| formula | space group | system | method | result |
|---|---|---|---|---|
| K2PtBr4 | No. 123 | neutral platinum on the bromine site, 28-atom supercell, +2.4% in-plane biaxial strain, (001)-oriented in the ordered crystal's frame | r2SCAN | net spin magnetisation per cell 1 μB; maximum local spin moment 0.660 μB |
| In(10-11) slab | No. 166 | 8.6 Å thick film | PBE | mean nearest-neighbour distance 3.250 Å; slab thickness between the outermost nuclei 5.538 Å; shortest interatomic distance 3.250 Å |